vdW-DF-C09 run on L12 NiPt₃, applied [110]–[001] shear of +4.5% (remark: doubtful) finished: energy difference ΔE with respect to the unstrained lattice = 10.42 meV atom⁻¹